Computed values

When an O atom (bonded to 1 In and 3 Zn; 2.62 Å from the defect) at an O vacancy (charge 0; the missing O was bonded to 2 In and 2 Zn; nearest metals Zn at 1.7 Å, In at 1.8 Å, In at 2.5 Å, Zn at 2.6 Å and Zn at 3.5 Å) in amorphous 1:1:2 indium-gallium-zinc oxide is calculated with HSE06 on r2SCAN geometries (remark: such values missed their lab check; a learned potential made the glass), the quadrupole coupling C_Q of ¹⁷O is -2.01 MHz.
When gaseous NiHCl⁺ (doublet, rearranged, cation of: chlorohydridonickel) is calculated with ωB97X-D3(BJ), the Ni-H distance is 2.866 Å, the Ni-Cl distance is 2.300 Å and the Cl-Ni-H angle is 26 degrees.
When the gas-phase reaction Ru(EtCp)(dmpd) + HF → Ru(EtCp)F + Hdmpd (dmpd: 2,4-dimethylpentadienyl) is calculated with CCSD(T)//PBE0-D3(BJ) (remark: not checked against measurements), the reaction enthalpy at 298 K is 187.0 kJ/mol.
We ran CCSD(T)//PBE0-D3(BJ) on the gas-phase reaction Ir(Me-amd)(chd) + NH3 → Ir(NH2)(chd) + HMe-amd (Me-amd: N,N'-dimethylacetamidinato, chd: 1,3-cyclohexadiene) (remark: not checked against measurements; the saddle lies below the separated products; the reactants first form a complex; the barrier from the reactants' complex may be much higher) and found that its activation enthalpy at 298 K (one step, from separated reactants) is -8.3 kJ/mol.
We ran ωB97M-V/SMD//B3LYP-D4 on the aqueous oxidation of the Si-H bond of Si(OSiH3)3-H (a cluster model of silicon's native oxide) by H2O2 with HCl (3 further explicit waters, etchant at 1 mol/L, its parts already together, multistep oxidation) (remark: this method missed its lab check) and found that its Gibbs energy barrier at 25 °C (largest rise from the reactants or any minimum reached first) is 126.8 kJ/mol and its log10 of the Eyring rate per bond in s⁻¹ (25 °C, 1 mol/L of preassociated etchant) is -9.4.
We ran ωB97M-V//ωB97X-D3(BJ) on the gas-phase dissociation (SiMe2OMe)2O⁻ (in loosely held pieces) → CH3OSi(CH3)OSi(CH3)2OCH3⁻ + CH3 (parent molecule: 1,3-dimethoxytetramethyldisiloxane) (remark: not checked against measurements; the ion is at best metastable) and found that its dissociation energy at 0 K is 2.35 eV.
When reacted MoO2Cl2 (split into ClMoO2 (on O) and Cl (on Ga)) on amorphous InGaZnO4 with 6.9 OH per nm² (coverage 0.86 per nm²) is calculated with r2SCAN on r2SCAN+rVV10 geometries (remark: one small patch, and a learned potential made the glass; the surface is metastable, as it has a lower form; other products may be lower), the shift of the vacuum level by the adsorbate (relative to the adsorbate-free surface) is 0.56 eV.
When a Ga atom (neighbours O at 1.89, 1.89, 1.91 and 1.93 Å; nearest metal Ga at 3.03 Å; 4.75 Å from the defect) at an O vacancy (charge +1; the missing O was bonded to 2 Ga and 1 Zn; nearest metals Ga at 1.7 Å, Ga at 2.5 Å, Zn at 2.8 Å, Ga at 3.4 Å and Ga at 3.6 Å) in amorphous Ga-Zn oxide (Ga:Zn = 5:1) is calculated with HSE06 on r2SCAN geometries (remark: not checked against measurements; a learned potential made the glass; it may ionize in a larger cell; this method's Ga and In couplings were 30 to 70% too small in two measured radicals; the isotropic part lacks core polarization; this form is never the stable one in HSE06), the isotropic ⁶⁹Ga hyperfine coupling is 717 MHz, the principal ⁶⁹Ga hyperfine value (smallest in size) is 690 MHz, the principal ⁶⁹Ga hyperfine value (middle in size) is 694 MHz and the principal ⁶⁹Ga hyperfine value (largest in size) is 769 MHz.
We ran ωB97M-V//r2SCAN+rVV10 on the reaction O-H* + GeH4 → O-GeH3* + H2 on methylated amorphous SiO2 (a model of SiOCH), with 2.8 Si-CH3 and 1.4 OH per nm² (1.45 nm² cell) (remark: r2SCAN+rVV10 missed its lab check on barriers; one patch of a glass that a learned potential made; the slab may have a lower form) and found that its activation barrier (from the adsorbed state) is 2.22 eV and its transition-state energy (relative to the separated reactants) is 1.88 eV.
We ran TASK on O vacancy in the vicinity of the a-InGaZnO4/a-SiO2 interface (model no. 2) (5.7 Å into the amorphous SiO2 from interface 1, at a site bonded to 2 Si) (remark: one site in one model; a metastable level in HSE06; the same calculation in HSE06 missed its lab check) and found that its transition level above valence band of amorphous InGaZnO4 (+2/+1) is 2.47 eV.
We ran transition-state theory on rev-vdW-DF2//r2SCAN+rVV10 on the etch step (*N)HfF3 + H2O(g) → *NH + HfF3(OH)(g) (H2O breaking the last Hf-N back bond; once the site has reacted with 2 HF; Hf in place of the reacting Si atom; the site also has a dative bond to *NH2) on β-Si3N4(0001) with 6.0 NH2 and 6.0 NH per nm² (1.50 nm² cell) (remark: r2SCAN+rVV10 missed its lab check on barriers; the products lie above the transition state) and found that its log10 of the rate of crossing the barrier in s⁻¹ (from the gas at 1 Torr, per free site, 25 °C) is -1.0, its log10 of the rate of crossing the barrier in s⁻¹ (from the gas at 1 Torr, per free site, 250 °C) is -0.1, its log10 of the rate of crossing the barrier in s⁻¹ (from the gas at 1 Torr, per free site, 600 °C) is 0.4, its log10 of the rate constant of crossing the barrier in s⁻¹ (from the adsorbed state, 25 °C) is 3.7, its log10 of the rate constant of crossing the barrier in s⁻¹ (from the adsorbed state, 250 °C) is 7.3 and its log10 of the rate constant of crossing the barrier in s⁻¹ (from the adsorbed state, 600 °C) is 9.2.
We ran ωB97M-V//ωB97X-D3(BJ) on the gas-phase dissociation TaEt⁻ → Ta + C2H5⁻ (remark: not checked against measurements; an atom's spin-orbit lowering may be too small) and found that its dissociation energy at 0 K is 2.97 eV.
We ran rev-vdW-DF2//r2SCAN+rVV10 on the reaction Hf(PMe3)* + 4 F* → Hf vacancy + HfF4(PMe3)(g) at a top Hf atom (originally bonded to 6 F) on HfF4 (100) (1.52 nm² cell) (remark: not checked against measurements) and found that its desorption energy of the etch product is 3.38 eV.
When the ligand transfer F* + AlCl3 → Cl* + AlFCl2, which hands Cl to a top Ga atom (originally bonded to 3 F and 2 O) on fluorinated (010)-oriented beta-phase Ga2O3, fluorine areal density 11.6×10¹⁴ cm⁻² (1.37 nm² cell) is calculated with transition-state theory on HSE06-D3(BJ)//r2SCAN+rVV10 (remark: r2SCAN+rVV10 missed its lab check on barriers; a higher saddle may lie on the way; the products lie above the transition state; the surface is metastable, as it has a lower form), the log10 of the rate constant of crossing the barrier in s⁻¹ (from the adsorbed state, 150 °C) is 4.4, the log10 of the rate constant of crossing the barrier in s⁻¹ (from the adsorbed state, 250 °C) is 6.0 and the log10 of the rate constant of crossing the barrier in s⁻¹ (from the adsorbed state, 350 °C) is 7.1.
When Sn on Si's site next to a vacancy of Si in diamond cubic Si in Fd-3m (charge -1, spin 1/2, about C2h symmetry, nucleus: Si with 3 Si at 2.34 to 2.40 Å and 1 Sn at 2.81 Å, 3.8 Å from the atom with the most spin, mean of 2 alike) is calculated with PBEsol on HSE06 geometries (remark: sensitive to the k-mesh), the net spin on the atom (in its Voronoi cell) is -0.011 electrons.
When a free pair of neutral aluminum and iron atoms (lowest electronic state found, relative to the separate atoms) is calculated with scalar-relativistic r2SCAN (remark: not checked against measurements), the interaction energy (1 Å apart) is 55.72 eV, the interaction energy (1.1 Å apart) is 34.84 eV, the interaction energy (1.2 Å apart) is 21.80 eV, the interaction energy (1.3 Å apart) is 13.74 eV, the interaction energy (1.4 Å apart) is 8.607 eV and the interaction energy (1.5 Å apart) is 5.203 eV.